{"formula": "clean m-HfO2(-111)", "case": "surface Hf atom (bonded to 6 O, and to Cl of the adsorbate; 1.3 Å below the adsorbate-free surface's top heavy atom; one of 3 alike) beside reacted SOCl2 (split into ClOS (on Hf and O) and Cl (on Hf)), areal coverage of 0.76 per square nanometer", "xc": "HSE06 ΔSCF on r2SCAN+rVV10 geometries", "remark": "its lab check passed, but had no case like this; its calibration, in a metal, may not carry over; other products may be lower; less sure for a transition metal in a compound", "Hf 4f7/2 BE (vs. E_vac of the adsorbate-free surface, one-point calibration to experiment) [eV]": 21.65}
{"formula": "Ge(100)-(2×1), with one H on each dimer atom", "case": "reaction Ge-H* + ZrCp(NMe2)3 → Ge-NMe2* + ZrH(C5H5)(NMe2)2 (ligand's swap with surface hydrogen), 1.28 nm² cell", "xc": "ωB97M-V//r2SCAN+rVV10", "remark": "not checked against measurements", "precursor-state adsorption energy before reaction (negative = bound) [eV]": -0.78, "E(separated products) − E(separated reactants) [eV]": 0.65, "E_rxn with the gaseous product still adsorbed, relative to the separated reactants [eV]": -0.04, "energy needed to release the adsorbed product into the gas phase [eV]": 0.69}